Calculated properties

hydroxylated hexagonal La2O3(0001), with 10.0 OH per nm², surface O atom (bonded to 2 La, and to Ta of the adsorbate; level with the adsorbate-free surface's top heavy atom) beside the adsorbed product of the step O-Ta(NMe2)4* + H2O → O-Ta(NMe2)3(OH)* + HNMe2 (earlier: Ta(NMe2)5 binds at O-H and loses NMe2 as HNMe2), coverage 0.83 per nm²
functional: PBEsol ΔSCF on r²SCAN+rVV10 geometries
remark: its lab check passed, but had no case like this; one of several forms of this termination; the surface is metastable, as it has a lower form; the substrate's O line converged slowly; the product may have lower forms; a little less sure, as it converged slowly
O 1s relative binding energy (substrate line set to zero): 0.60 eV

Mo(110)/monoclinic HfO2(010)/Mo(110) with an excess of 5.6 O atoms nm⁻², O atom (bonded to 2 Hf at 2.02 to 2.06 Å and 1 Mg at 2.06 Å; bonded to the added Mg; 4.5 Å into the monoclinic HfO2(010) from the electrode's outer plane) at Mg on Hf's site (3.2 Å into the monoclinic HfO2(010) from the electrode's outer plane) in a stack
functional: r²SCAN ΔSCF
remark: atoms' shifts narrowly missed their lab check; one small model of the interface
O 1s CLS vs. the same atom with the defect absent: -0.53 eV

amorphous InGaZnO4 with an amorphous Al2O3 overlayer, O atom (bonded to 3 Al at 1.78 to 1.84 Å; 2.4 Å from the defect's centre; 5.3 Å into the amorphous Al2O3 from the other interface) at an O vacancy (charge 0; 5.1 Å into the amorphous Al2O3 from the interface) in a stack
functional: PBEsol ΔSCF on HSE06 geometries
remark: atoms' shifts narrowly missed their lab check; one small model of the interface
O 1s CLS vs. the same atom with the defect absent: 0.01 eV
O 1s initial-state shift referenced to the same atom without the defect: 0.39 eV
final-state contribution to the O 1s core-level shift relative to the same atom without the defect: -0.38 eV

amorphous phase of In-Ga-Zn-O with 1:3:6 cation stoichiometry, O atom (neighbours Ga at 1.88 Å (which has 4 O), Zn at 2.06 Å (4 O), Zn at 2.09 Å (4 O), In at 2.17 Å (5 O); 2.38 Å from the defect) at an O vacancy (charge +2; the missing O was bonded to 1 Ga and 3 Zn; nearest metals Zn at 2.2 Å, Ga at 2.3 Å, Zn at 2.5 Å, Zn at 2.6 Å and Ga at 3.1 Å)
functional: r²SCAN ΔSCF
remark: not checked against measurements; a learned potential made the glass; includes a lasting rearrangement of the glass; without the cell's charged background, about 0.2 eV higher per unit of positive charge
ΔBE(O 1s) relative to the O mean in the defect-free film: 0.54 eV

alpha-quartz SiO2, complex formed by a Hf-on-Si substitution and a Cu interstitial (Hf_Si–Cu_i), charge +1, atom: O with 1 Si at 1.63 Å, 1 Hf at 1.97 Å and 1 Cu at 2.05 Å, 2.0 Å from the defect
functional: r²SCAN ΔSCF
remark: such values missed their lab check
O 1s core-level shift relative to the perfect crystal: 0.62 eV
initial-state contribution to the O 1s core-level shift relative to the perfect crystal: 1.40 eV
core-hole screening component of the oxygen 1s XPS chemical shift vs. the defect-free crystal: -0.78 eV

amorphous HfO2 and amorphous SiO2 between TiN(001) electrodes with 1.7 more O per nm², O atom (bonded to 2 Si at 1.61 to 1.65 Å with an angle of 144°; 2.7 Å from the defect's centre; 4.7 Å into the amorphous SiO2 from the electrode's outer plane) at N on O's site (2.1 Å into the amorphous SiO2 from the electrode's outer plane) in a stack
functional: PBEsol ΔSCF on r²SCAN geometries
remark: atoms' shifts narrowly missed their lab check; one small model of the interface; the stack has a lower, rebuilt form; the shift's zero is unsure by a few tenths of an eV; includes this model's interface dipole
O 1s XPS chemical shift from the mean binding energy 3–5.5 Å from the metal electrode in defect-free amorphous HfO2: 0.76 eV
O 1s binding-energy shift excluding final-state screening, referenced to the average 3 to 5.5 Å from the metal in amorphous HfO2 without the defect: -0.51 eV
core-hole screening contribution to the O 1s binding energy shift, referenced to the average over sites 3–5.5 Å from the metal in defect-free a-HfO2: 1.27 eV

uncovered (111) face of copper, O atom (bonded to C and Si) of intact adsorbed SiMe(OMe)3, coverage = 1.14/nm2
functional: PBEsol ΔSCF on r²SCAN+rVV10 geometries
remark: not checked against measurements; the hole is probably overscreened in this small cell; a charge-transfer final state, so the main line may lie higher
core-level O 1s binding-energy shift (relative to O bonded to C and Si in gaseous SiMe(OMe)3, after adding the adsorbate-free surface's work function): 0.21 eV

amorphous phase of In-Ga-Zn-O with 2:1:1 cation stoichiometry, O atom (neighbours Ga at 1.89 Å (which has 5 O), In at 2.14 Å (6 O), In at 2.18 Å (6 O), In at 2.48 Å (6 O)), defect-free, melt-quenched sample 8
functional: LAK ΔSCF on r²SCAN geometries
remark: not checked against measurements; a learned potential made the glass
ΔBE(O 1s) relative to the O mean in the defect-free film: -0.06 eV

amorphous In-Zn-O with In:Zn = 1:1, O atom (of a hydroxyl; neighbours Zn at 1.93 Å (which has 4 O), Zn at 1.94 Å (4 O); H at 0.980 Å; 0.98 Å from the defect) at interstitial H (charge -1; as a hydroxyl; nearest metals Zn at 2.5 Å, Zn at 2.6 Å, Zn at 2.7 Å, In at 2.9 Å and Zn at 3.2 Å)
functional: r²SCAN ΔSCF
remark: a learned potential made the glass; it may ionize in a larger cell; metals trap two of the electrons, and in HSE06 such forms are almost never as stable as charge +1; without the cell's charged background, about 0.2 eV higher per unit of positive charge
ΔBE(O 1s) relative to the O mean in the defect-free film: 0.92 eV

monoclinic HfO2, complex formed by a Nb-on-Hf substitution and a N interstitial (Nb_Hf–N_i), charge 0, on the O site with 3 Hf at 2.04 to 2.14 Å, atom: O with 1 N at 1.47 Å, 1 Nb at 2.01 Å and 2 Hf at 2.18 to 2.68 Å, part of the defect
functional: r²SCAN ΔSCF
remark: such values missed their lab check
O 1s core-level shift with respect to the site-averaged pristine bulk value: 1.45 eV
initial-state component of the O 1s XPS chemical shift, referenced to the mean of all oxygen sites in the defect-free crystal: 1.66 eV
final-state term of the O 1s CLS (referenced to the mean of all O sites in the defect-free bulk): -0.21 eV

α-Al2O3 [R-3c], complex formed by a Ge-on-Al substitution and a Mg-on-Al substitution (Ge_Al–Mg_Al), charge 0, atom: O with 2 Al at 1.84 to 1.88 Å, 1 Ge at 1.92 Å and 1 Mg at 2.13 Å, 1.9 Å from the defect
functional: PBEsol ΔSCF on r²SCAN geometries
remark: such values missed their lab check
O 1s core-level shift relative to the perfect crystal: 0.00 eV

Al2O3 on Si(001), O atom (bonded to 3 Al at 1.79 to 1.85 Å; 2.3 Å from the defect's centre; 2.7 Å into the amorphous Al2O3 from the interface) at an O vacancy (charge +2; 2.8 Å into the amorphous Al2O3 from the interface) in a stack
functional: PBEsol ΔSCF on HSE06 geometries
remark: atoms' shifts narrowly missed their lab check; one small model of the interface; includes a wider rearrangement of the stack
O 1s CLS vs. the same atom with the defect absent: 1.51 eV
O 1s initial-state shift referenced to the same atom without the defect: 1.50 eV
final-state contribution to the O 1s core-level shift relative to the same atom without the defect: 0.01 eV

non-crystalline Ga2O3, O atom (neighbours Ga at 1.83 Å (which has 5 O), Ga at 1.92 Å (5 O), Ga at 1.93 Å (5 O); 2.35 Å from the defect) at interstitial H (charge -1; as H on metal; nearest metals Ga at 1.6 Å, Ga at 2.0 Å, Ga at 2.7 Å, Ga at 2.9 Å and Ga at 2.9 Å)
functional: r²SCAN ΔSCF
remark: not checked against measurements; a learned potential made the glass; usually not the lowest form at this charge; without the cell's charged background, about 0.2 eV higher per unit of positive charge
ΔBE(O 1s) relative to the O mean in the defect-free film: -0.72 eV

Si(111)–CH3 (one Si–CH3 bond on each surface Si), O atom (in HO2Ru; bonded to Ru, and to 2 Si of the surface) of reacted RuO4 (split into HORu (with H from the slab, on C) and 3 × O (on Si)), coverage = 0.87/nm2
functional: HSE06 ΔSCF on r²SCAN+rVV10 geometries
remark: not checked against measurements; other products may be lower
chemical shift ΔEb of the oxygen 1s binding energy relative to oxygen bonded to ruthenium in RuO4 vapour: -3.58 eV

amorphous phase of In-Ga-Zn-O with 3:1:1 cation stoichiometry, O atom (neighbours Zn at 2.18 Å (which has 5 O), In at 2.18 Å (5 O), In at 2.19 Å (6 O), In at 2.41 Å (5 O); 3.36 Å from the defect) at an O vacancy with one H 2.8 Å away (charge -1; as H on metal; the missing O was bonded to 3 In and 1 Ga; the metals nearest to the vacant site are Ga at 1.4 Å, In at 2.0 Å, In at 2.5 Å, In at 3.6 Å and Ga at 3.9 Å)
functional: r²SCAN ΔSCF
remark: not checked against measurements; a learned potential made the glass; metals trap two of the electrons, and in HSE06 such forms are almost never as stable as charge +1; without the cell's charged background, about 0.2 eV higher per unit of positive charge
ΔBE(O 1s) relative to the O mean in the defect-free film: -0.34 eV

TiN(001)–monoclinic HfO2(010)–TiN(001) sandwich structure, added O atom (bonded to 5 Ti at 2.09 to 2.22 Å; 2.3 Å into the electrode from the electrode's outer plane) at interstitial O (2.3 Å into the electrode from the electrode's outer plane) in a stack
functional: PBEsol ΔSCF on r²SCAN geometries
remark: atoms' shifts narrowly missed their lab check; one small model of the interface; the stack has a lower, rebuilt form; includes a wider rearrangement of the stack; atoms move off their sites; the shift's zero is unsure by a few tenths of an eV; includes this model's interface dipole
O 1s binding energy minus its mean over atoms 3 to 5.5 Å from the metal in monoclinic HfO2(010) without the defect: -0.27 eV
initial-state component of the O 1s CLS vs. the mean line in pristine m-HfO2(010) at 3–5.5 Å from the metal: 0.50 eV
final-state (screening) component of the O 1s binding-energy shift with respect to the mean peak position 3–5.5 Å from the metal in monoclinic HfO2(010) without the defect: -0.77 eV